PET-MAD-S 1.6 (machine-learned potential) gives Hf3Nb5C7N (space group Amm2) (remark: doubtful: the cell and its end members may not have kept one structure) a mixing energy relative to Hf3Nb5N8 and Hf3Nb5C8 in the Amm2 structure of -27.16 meV atom⁻¹.